Relaxed structures from a DFT study of Ni on Si's site at the 90° Shockley partial in Si (Fd-3m)

They can include metastable forms and reference structures, such as a clean host or a free molecule. Learned potentials proposed many of the starting structures, and made any amorphous part.

The defect in the dipole's cell (NiSi575, net moment 2 μB), relaxed in r2SCAN:
576
Lattice="18.8433 -18.9121 -0.0004 21.0148 18.9121 -0.0003 0 0 15.3992" pbc="T T T"
Si 23.082 -12.992 0.045
Si 18.673 -12.2 0.043
Si 25.255 -12.157 0.035
Si 11.93 -9.855 0.033
Si 14.167 -9.049 0.001
Si 9.705 -5.789 0.048
Si 30.733 5.673 0.002
Si 28.495 9.856 0.03
Si 15.169 12.171 0.038
Si 21.754 12.211 0.042
Si 17.343 13.002 0.046
Si 21.008 -16.153 0.108
Si 16.574 -15.345 0.102
Si 16.457 -12.986 0.053
Si 7.475 -6.657 0.053
Si 9.695 -3.373 0.069
Si 31.776 -2.885 0.139
Si 5.068 -2.75 0.112
Si 35.381 2.763 0.128
Si 8.647 2.897 0.128
Si 4.341 3.567 0.105
Si 32.925 6.655 0.052
Si 23.97 12.998 0.05
Si 17.244 15.355 0.106
Si 23.87 15.357 0.098
Si 19.422 16.161 0.109
Si 37.951 -0.394 0.202
Si 2.481 0.402 0.201
Ni 30.654 3.372 0.171
Si 4.739 -0.394 0.265
Si 35.699 0.406 0.273
Si 9.089 0.618 0.534
Si 31.335 -0.612 0.555
Si 29.056 -0.602 1.407
Si 11.36 0.628 1.422
Si 15.743 -0.396 1.686
Si 22.415 -0.385 1.746
Si 18.006 0.396 1.747
Si 24.677 0.406 1.679
Si 26.369 -5.921 1.838
Si 26.431 -3.583 1.795
Si 13.148 -3.475 1.822
Si 19.9 -3.54 1.822
Si 28.641 -2.886 1.777
Si 15.448 -2.742 1.815
Si 22.135 -2.734 1.809
Si 18.285 2.745 1.81
Si 24.981 2.75 1.802
Si 11.776 2.91 1.781
Si 27.292 3.479 1.775
Si 13.99 3.597 1.798
Si 20.521 3.551 1.82
Si 14.053 5.936 1.839
Si 15.294 -9.837 1.929
Si 21.946 -9.843 1.916
Si 28.52 -9.796 1.861
Si 17.526 -9.054 1.917
Si 24.143 -9.036 1.904
Si 30.738 -6.784 1.858
Si 17.559 -6.69 1.873
Si 24.164 -6.692 1.861
Si 13.084 -5.856 1.878
Si 19.792 -5.9 1.863
Si 32.014 2.655 1.901
Si 20.632 5.911 1.862
Si 27.348 5.854 1.863
Si 29.615 6.593 1.913
Si 16.259 6.705 1.861
Si 22.865 6.7 1.869
Si 9.685 6.8 1.857
Si 16.281 9.049 1.906
Si 29.616 9.012 1.943
Si 22.899 9.064 1.916
Si 11.904 9.811 1.862
Si 25.131 9.846 1.927
Si 18.478 9.855 1.916
Si 17.702 -16.142 2.037
Si 19.899 -15.349 2.027
Si 13.09 -13.019 1.976
Si 19.786 -12.993 1.974
Si 15.316 -12.208 1.97
Si 21.984 -12.198 1.964
Si 10.814 -9.03 1.956
Si 10.826 -6.624 1.96
Si 32.919 -5.981 1.97
Si 6.319 -5.889 1.983
Si 32.861 -3.651 2.046
Si 6.245 -3.516 2.024
Si 34.994 -2.763 2.043
Si 8.466 -2.65 2.031
Si 5.438 2.767 2.041
Si 34.213 3.523 2.041
Si 7.567 3.66 2.041
Si 7.507 5.992 1.967
Si 18.441 12.209 1.965
Si 25.107 12.217 1.969
Si 20.64 13.002 1.974
Si 20.535 15.358 2.026
Si 22.733 16.151 2.031
Si 1.412 -0.401 2.12
Si 39.019 0.41 2.122
Si 34.632 -0.42 2.216
Si 5.805 0.42 2.214
Si 8.085 -0.312 2.393
Si 32.369 0.342 2.397
Si 12.373 -0.305 3.416
Si 28.053 0.322 3.405
Si 25.758 -0.392 3.58
Si 14.667 0.406 3.586
Si 29.648 -3.738 3.726
Si 16.552 -3.539 3.746
Si 23.204 -3.527 3.738
Si 18.813 -2.75 3.742
Si 25.426 -2.735 3.712
Si 12.024 -2.648 3.739
Si 19.083 -0.399 3.678
Si 21.339 0.409 3.677
Si 14.997 2.75 3.715
Si 28.406 2.665 3.705
Si 21.613 2.76 3.739
Si 17.219 3.54 3.738
Si 23.878 3.547 3.736
Si 10.772 3.758 3.732
Si 18.638 -9.84 3.848
Si 25.226 -9.823 3.834
Si 14.168 -9.049 3.85
Si 20.853 -9.047 3.836
Si 27.423 -9.046 3.788
Si 14.197 -6.668 3.808
Si 20.885 -6.688 3.793
Si 27.426 -6.726 3.767
Si 29.644 -6.044 3.769
Si 16.452 -5.902 3.793
Si 23.099 -5.884 3.781
Si 30.741 3.377 3.833
Si 17.324 5.898 3.782
Si 23.977 5.909 3.786
Si 10.779 6.063 3.771
Si 12.998 6.742 3.768
Si 19.539 6.7 3.791
Si 26.234 6.671 3.794
Si 13.001 9.062 3.789
Si 19.571 9.059 3.836
Si 26.259 9.052 3.844
Si 15.198 9.836 3.836
Si 21.787 9.851 3.846
Si 16.454 -12.987 3.902
Si 23.082 -12.991 3.896
Si 18.671 -12.201 3.893
Si 25.255 -12.157 3.886
Si 11.93 -9.853 3.881
Si 7.478 -6.665 3.898
Si 9.706 -5.791 3.897
Si 9.695 -3.374 3.919
Si 30.721 5.788 3.868
Si 32.95 6.66 3.896
Si 28.501 9.843 3.871
Si 15.169 12.17 3.89
Si 21.754 12.211 3.893
Si 17.343 13.001 3.898
Si 23.97 12.997 3.9
Si 23.87 15.357 3.948
Si 21.008 -16.152 3.961
Si 16.57 -15.346 3.956
Si 31.776 -2.88 3.978
Si 5.068 -2.75 3.962
Si 35.378 2.756 3.978
Si 8.646 2.897 3.979
Si 4.342 3.568 3.956
Si 17.243 15.353 3.96
Si 19.421 16.161 3.96
Si 4.739 -0.394 4.116
Si 37.949 -0.394 4.053
Si 2.481 0.402 4.052
Si 35.693 0.401 4.122
Si 31.341 -0.6 4.38
Si 9.088 0.618 4.384
Si 29.066 -0.608 5.264
Si 11.359 0.628 5.272
Si 15.743 -0.396 5.535
Si 24.681 0.407 5.53
Si 26.435 -3.58 5.646
Si 28.65 -2.891 5.628
Si 22.418 -0.384 5.595
Si 18.006 0.396 5.596
Si 11.775 2.91 5.631
Si 13.989 3.597 5.647
Si 28.52 -9.795 5.711
Si 30.737 -6.782 5.707
Si 17.559 -6.691 5.723
Si 24.166 -6.69 5.711
Si 13.084 -5.855 5.728
Si 19.792 -5.899 5.713
Si 26.372 -5.919 5.688
Si 13.148 -3.474 5.671
Si 19.902 -3.539 5.671
Si 15.448 -2.741 5.665
Si 22.138 -2.733 5.659
Si 18.287 2.745 5.658
Si 24.982 2.752 5.656
Si 27.288 3.482 5.652
Si 20.524 3.551 5.668
Si 14.053 5.936 5.689
Si 20.634 5.91 5.711
Si 27.343 5.861 5.718
Si 16.258 6.705 5.712
Si 22.868 6.699 5.717
Si 9.686 6.8 5.707
Si 11.903 9.813 5.712
Si 13.089 -13.016 5.832
Si 19.784 -12.992 5.825
Si 15.316 -12.209 5.821
Si 21.983 -12.197 5.814
Si 15.293 -9.838 5.78
Si 21.947 -9.842 5.766
Si 17.525 -9.054 5.767
Si 10.815 -9.029 5.807
Si 24.143 -9.035 5.754
Si 10.827 -6.623 5.81
Si 32.915 -5.975 5.818
Si 6.321 -5.892 5.83
Si 7.507 5.993 5.817
Si 29.603 6.618 5.793
Si 16.28 9.05 5.757
Si 29.613 9.025 5.801
Si 22.901 9.062 5.764
Si 25.134 9.844 5.775
Si 18.477 9.855 5.767
Si 18.441 12.209 5.817
Si 25.108 12.216 5.818
Si 20.639 13.003 5.824
Si 17.697 -16.141 5.891
Si 19.895 -15.348 5.879
Si 32.853 -3.642 5.895
Si 6.246 -3.518 5.872
Si 34.986 -2.756 5.893
Si 8.466 -2.651 5.88
Si 31.962 2.66 5.86
Si 5.437 2.768 5.892
Si 34.181 3.525 5.877
Si 7.566 3.661 5.892
Si 20.533 15.359 5.877
Si 22.732 16.152 5.882
Si 1.41 -0.4 5.971
Si 39.016 0.411 5.974
Si 34.62 -0.41 6.068
Si 5.804 0.421 6.064
Si 8.085 -0.313 6.244
Si 32.341 0.33 6.246
Si 12.373 -0.305 7.266
Si 28.052 0.319 7.262
Si 25.757 -0.392 7.432
Si 14.667 0.406 7.435
Si 19.084 -0.398 7.527
Si 21.34 0.409 7.525
Si 27.423 -9.045 7.638
Si 20.885 -6.688 7.643
Si 27.426 -6.724 7.618
Si 29.645 -6.044 7.62
Si 16.452 -5.902 7.643
Si 23.1 -5.884 7.631
Si 29.651 -3.738 7.582
Si 16.552 -3.538 7.595
Si 23.205 -3.527 7.588
Si 18.813 -2.75 7.592
Si 25.428 -2.736 7.563
Si 12.024 -2.647 7.588
Si 14.997 2.75 7.563
Si 28.4 2.661 7.582
Si 21.613 2.761 7.588
Si 17.219 3.54 7.585
Si 23.877 3.548 7.587
Si 10.773 3.759 7.582
Si 17.325 5.897 7.63
Si 23.975 5.911 7.638
Si 10.779 6.064 7.62
Si 12.998 6.743 7.618
Si 19.54 6.7 7.64
Si 26.23 6.674 7.65
Si 13.001 9.064 7.639
Si 23.082 -12.991 7.746
Si 18.668 -12.202 7.743
Si 25.255 -12.157 7.735
Si 11.929 -9.85 7.733
Si 18.637 -9.841 7.698
Si 25.226 -9.822 7.684
Si 14.168 -9.049 7.7
Si 20.853 -9.047 7.686
Si 14.197 -6.668 7.658
Si 9.706 -5.79 7.747
Si 30.718 5.796 7.741
Si 19.572 9.059 7.686
Si 26.258 9.055 7.696
Si 15.197 9.841 7.686
Si 21.787 9.851 7.695
Si 28.498 9.852 7.727
Si 15.166 12.176 7.739
Si 21.754 12.211 7.742
Si 17.341 13.005 7.747
Si 23.97 12.997 7.749
Si 21.004 -16.152 7.813
Si 16.547 -15.348 7.805
Si 16.452 -12.988 7.753
Si 7.476 -6.66 7.75
Si 9.695 -3.374 7.768
Si 31.777 -2.875 7.835
Si 5.067 -2.751 7.811
Si 35.348 2.759 7.826
Si 8.648 2.897 7.828
Si 30.728 3.383 7.776
Si 4.339 3.568 7.807
Si 32.949 6.663 7.753
Si 17.238 15.358 7.809
Si 23.869 15.358 7.798
Si 19.416 16.164 7.809
Si 37.941 -0.391 7.904
Si 2.479 0.403 7.903
Si 4.737 -0.394 7.965
Si 35.681 0.404 7.974
Si 31.334 -0.595 8.243
Si 9.089 0.618 8.233
Si 29.061 -0.609 9.124
Si 11.36 0.628 9.121
Si 15.743 -0.396 9.385
Si 22.416 -0.384 9.444
Si 18.005 0.395 9.445
Si 24.679 0.407 9.383
Si 26.371 -5.92 9.538
Si 26.434 -3.581 9.498
Si 13.148 -3.474 9.521
Si 19.901 -3.54 9.521
Si 28.648 -2.892 9.482
Si 15.448 -2.741 9.514
Si 22.137 -2.733 9.509
Si 18.283 2.745 9.506
Si 24.975 2.752 9.51
Si 11.776 2.91 9.48
Si 27.278 3.485 9.518
Si 13.991 3.597 9.497
Si 20.518 3.551 9.513
Si 14.053 5.936 9.538
Si 15.293 -9.838 9.631
Si 21.947 -9.843 9.616
Si 28.521 -9.795 9.561
Si 17.525 -9.054 9.617
Si 24.143 -9.035 9.604
Si 30.738 -6.78 9.558
Si 17.559 -6.691 9.573
Si 24.166 -6.691 9.561
Si 13.084 -5.855 9.578
Si 19.792 -5.899 9.562
Si 20.632 5.91 9.56
Si 27.339 5.864 9.575
Si 16.259 6.705 9.56
Si 22.865 6.701 9.568
Si 9.686 6.801 9.557
Si 16.281 9.05 9.604
Si 22.899 9.064 9.614
Si 11.904 9.814 9.562
Si 25.131 9.847 9.625
Si 18.477 9.856 9.616
Si 17.682 -16.141 9.74
Si 19.884 -15.349 9.729
Si 13.086 -13.013 9.69
Si 19.784 -12.993 9.674
Si 15.315 -12.209 9.673
Si 21.983 -12.198 9.664
Si 10.815 -9.027 9.66
Si 10.827 -6.622 9.66
Si 32.915 -5.971 9.671
Si 6.319 -5.888 9.681
Si 6.245 -3.516 9.722
Si 34.984 -2.753 9.745
Si 8.466 -2.65 9.73
Si 5.44 2.768 9.74
Si 34.17 3.528 9.744
Si 7.568 3.661 9.741
Si 7.508 5.993 9.666
Si 29.597 6.627 9.657
Si 29.61 9.032 9.656
Si 18.439 12.211 9.666
Si 25.107 12.218 9.668
Si 20.638 13.004 9.673
Si 20.53 15.361 9.726
Si 22.729 16.152 9.731
Si 32.852 -3.636 9.753
Si 1.406 -0.399 9.821
Si 39.01 0.412 9.823
Si 31.95 2.669 9.79
Si 34.614 -0.406 9.924
Si 5.806 0.421 9.913
Si 8.086 -0.313 10.093
Si 32.333 0.33 10.113
Si 12.374 -0.305 11.116
Si 28.049 0.322 11.121
Si 25.754 -0.392 11.285
Si 14.668 0.406 11.285
Si 29.655 -3.732 11.436
Si 16.551 -3.539 11.445
Si 23.204 -3.527 11.438
Si 18.812 -2.75 11.441
Si 25.426 -2.736 11.415
Si 12.024 -2.647 11.438
Si 19.081 -0.399 11.376
Si 21.336 0.409 11.374
Si 14.998 2.75 11.413
Si 21.601 2.761 11.435
Si 17.22 3.54 11.436
Si 23.858 3.55 11.432
Si 10.773 3.758 11.431
Si 18.637 -9.841 11.547
Si 25.227 -9.821 11.534
Si 20.852 -9.048 11.535
Si 27.424 -9.044 11.488
Si 14.197 -6.667 11.507
Si 20.885 -6.689 11.492
Si 27.429 -6.722 11.468
Si 29.648 -6.04 11.472
Si 16.451 -5.902 11.492
Si 23.099 -5.884 11.481
Si 28.387 2.666 11.451
Si 17.324 5.897 11.48
Si 23.971 5.912 11.488
Si 10.779 6.064 11.47
Si 12.998 6.742 11.468
Si 19.539 6.7 11.49
Si 26.226 6.678 11.504
Si 13.001 9.063 11.489
Si 19.571 9.059 11.534
Si 26.255 9.058 11.546
Si 15.198 9.838 11.534
Si 21.787 9.851 11.545
Si 16.453 -12.988 11.604
Si 23.083 -12.991 11.595
Si 18.67 -12.202 11.592
Si 25.256 -12.156 11.585
Si 11.929 -9.85 11.586
Si 14.167 -9.048 11.551
Si 7.475 -6.656 11.6
Si 9.706 -5.789 11.597
Si 9.695 -3.373 11.618
Si 30.709 5.806 11.607
Si 32.946 6.663 11.611
Si 28.494 9.857 11.58
Si 15.168 12.172 11.587
Si 21.754 12.212 11.591
Si 17.34 13.007 11.598
Si 23.97 12.998 11.599
Si 23.87 15.358 11.646
Si 21.008 -16.152 11.656
Si 16.54 -15.348 11.662
Si 31.778 -2.861 11.695
Si 5.067 -2.75 11.661
Si 2.481 0.403 11.75
Si 35.334 2.76 11.691
Si 8.648 2.897 11.678
Si 30.71 3.4 11.715
Si 4.342 3.568 11.653
Si 17.237 15.361 11.662
Si 19.416 16.165 11.661
Si 4.738 -0.394 11.814
Si 37.939 -0.39 11.756
Si 35.678 0.406 11.829
Si 31.332 -0.577 12.116
Si 9.089 0.618 12.083
Si 29.053 -0.606 12.984
Si 11.36 0.628 12.971
Si 15.743 -0.395 13.235
Si 24.671 0.405 13.234
Si 26.432 -3.583 13.349
Si 28.645 -2.892 13.334
Si 22.411 -0.387 13.294
Si 18.006 0.396 13.296
Si 11.776 2.91 13.331
Si 13.991 3.597 13.347
Si 28.52 -9.796 13.411
Si 30.738 -6.783 13.408
Si 17.559 -6.691 13.423
Si 24.165 -6.692 13.411
Si 13.084 -5.855 13.428
Si 19.791 -5.9 13.412
Si 26.37 -5.921 13.388
Si 13.148 -3.474 13.371
Si 19.899 -3.541 13.37
Si 15.448 -2.741 13.364
Si 22.134 -2.735 13.358
Si 18.285 2.745 13.358
Si 24.949 2.751 13.351
Si 27.238 3.481 13.37
Si 20.521 3.551 13.368
Si 14.053 5.936 13.388
Si 20.631 5.911 13.411
Si 27.339 5.861 13.423
Si 16.259 6.705 13.41
Si 22.864 6.701 13.419
Si 9.686 6.8 13.406
Si 11.904 9.812 13.411
Si 13.091 -13.011 13.547
Si 19.786 -12.993 13.523
Si 15.318 -12.207 13.522
Si 21.984 -12.197 13.513
Si 15.294 -9.836 13.481
Si 21.947 -9.843 13.465
Si 17.526 -9.054 13.467
Si 10.812 -9.028 13.511
Si 24.143 -9.036 13.453
Si 10.827 -6.622 13.51
Si 32.917 -5.978 13.518
Si 6.319 -5.888 13.532
Si 7.507 5.993 13.516
Si 29.598 6.629 13.526
Si 16.281 9.049 13.454
Si 29.607 9.033 13.507
Si 22.899 9.064 13.464
Si 25.13 9.848 13.477
Si 18.478 9.854 13.465
Si 18.441 12.209 13.514
Si 25.106 12.218 13.518
Si 20.64 13.003 13.522
Si 17.7 -16.141 13.582
Si 19.897 -15.348 13.573
Si 32.856 -3.646 13.6
Si 6.245 -3.516 13.573
Si 8.466 -2.65 13.58
Si 34.982 -2.749 13.599
Si 5.438 2.768 13.589
Si 34.154 3.529 13.62
Si 7.567 3.661 13.59
Si 20.534 15.359 13.574
Si 22.732 16.151 13.58
Si 1.411 -0.401 13.668
Si 39.019 0.411 13.67
Si 34.607 -0.398 13.781
Si 5.805 0.421 13.763
Si 31.898 2.726 13.798
Si 8.085 -0.312 13.943
Si 32.325 0.359 13.992
Si 12.373 -0.305 14.966
Si 28.029 0.346 14.961
Si 25.75 -0.401 15.131
Si 14.668 0.406 15.136
Si 19.082 -0.399 15.227
Si 21.338 0.409 15.226
Si 28.45 2.685 15.227
Si 27.422 -9.047 15.338
Si 20.883 -6.69 15.342
Si 27.425 -6.727 15.318
Si 29.644 -6.047 15.321
Si 16.452 -5.901 15.342
Si 23.097 -5.887 15.331
Si 29.649 -3.743 15.284
Si 16.551 -3.538 15.295
Si 23.198 -3.532 15.287
Si 18.813 -2.75 15.292
Si 25.417 -2.74 15.263
Si 12.024 -2.647 15.288
Si 14.997 2.75 15.264
Si 21.606 2.761 15.291
Si 17.22 3.54 15.287
Si 23.866 3.55 15.29
Si 10.773 3.758 15.281
Si 17.324 5.897 15.331
Si 23.972 5.912 15.339
Si 10.779 6.064 15.32
Si 12.998 6.742 15.317
Si 19.539 6.7 15.341
Si 13.001 9.062 15.338
Si 18.638 -9.84 15.397
Si 25.225 -9.823 15.384
Si 20.853 -9.048 15.385
Si 14.198 -6.667 15.357
Si 26.227 6.676 15.35
Si 19.571 9.059 15.385
Si 26.255 9.056 15.396
Si 15.199 9.837 15.384
Si 21.787 9.851 15.395
